Simulation summary

formula  space group  system  functional  result
GeBr₄  I4̄2m, #121  -  rev-vdW-DF2  lowest optical phonon at the zone centre (negative if imaginary) 38.36 cm⁻¹
AlB₃Sb₄  R3m, #160  -  r2SCAN meta-GGA  lowest optical phonon at the zone centre (negative if imaginary) 52.01 cm⁻¹
BiGaSb₂S₆  R3m, #160  -  SevenNet-l3i5+D3(BJ) (machine-learned potential)  lowest optical phonon at the zone centre (negative if imaginary) -38.74 cm⁻¹
ordered GeS₀.₈Se₀.₂  R3̄m, #166  -  r2SCAN meta-GGA  lowest optical phonon at the zone centre (negative if imaginary) -143.5 cm⁻¹
Ga₂Al₂N₃P  P3m1, #156  ε_biax = +0.8% in the (0001) plane  DFT (PBEsol)  lowest optical phonon at the zone centre (negative if imaginary) 71.79 cm⁻¹
RbIn₄I₅  I4/m, #87  ε_biax = +0.75% in the (001) plane  PBE0+SOC  lowest optical phonon at the zone centre (negative if imaginary) 18.03 cm⁻¹
CuAgZnSiSTe3  P1  -1.6% biaxial strain in the (001) plane  HSE06 hybrid DFT  lowest optical phonon at the zone centre (negative if imaginary) 46.52 cm⁻¹
ordered AlP₀.₅As₀.₅  P4̄m2, #115  -  r2SCAN meta-GGA  lowest optical phonon at the zone centre (negative if imaginary) 131.0 cm⁻¹; mean lattice thermal conductivity at 300 K 65.17 W/(m K); lattice thermal conductivity across the c axis at 300 K 70.02 W/(m K); lattice thermal conductivity along the c axis at 300 K 55.48 W/(m K); mean lattice thermal conductivity at 300 K with a single isotope of each element 65.17 W/(m K)
K₂ZnPbO₄  P2/m, #10  -  r2SCAN meta-GGA  lowest optical phonon at the zone centre (negative if imaginary) 85.19 cm⁻¹
double perovskite Ba₂ZnWO₆  -  under biaxial strain of +3.6% in the (110) plane, other dimensions fixed  DFT (PBEsol)  lowest optical phonon at the zone centre (negative if imaginary) 30.50 cm⁻¹
Sr3PdAs4  Immm  -  DFT (PBEsol)  lowest optical phonon at the zone centre (negative if imaginary) 53.27 cm⁻¹
Zn₆SnO₈  Fm3̄m, #225  -  optPBE-vdW  lowest optical phonon at the zone centre (negative if imaginary) 49.59 cm⁻¹